Simulation summary

LiFeMoO$_{4}$ (Imma, no. 74); r2SCAN+U; calculated E$_{gap}$: 0.41 eV